| formula | symmetry | system | theory | ²⁷Al quadrupolar coupling constant [MHz] | Voronoi spin population of the atom [electrons] |
|---|---|---|---|---|---|
| wurtzite AlN | P63mc | Os(Al) center, charge +3, spin 1, about C3v symmetry, nucleus: Al with 4 N at 1.84 to 2.03 Å, 3.1 Å from the atom with the most spin, mean of 3 alike | DD-PBE0 on HSE06 geometries | 15.2 | 0.013 |
| theta-Al2O3 | - | nearest-neighbor Ga(Al)–V(O) pair, charge -1, spin 1/2, on the Al site with 4 O at a mean 1.77 Å and the O site with 3 Al at a mean 1.79 Å, about C1 symmetry, nucleus: Al with 3 O at 1.81 to 1.88 Å and 1 Ga at 2.42 Å, 2.99 Å from the atom with the most spin | r2SCAN on HSE06 geometries | -7.95 | 0.202 |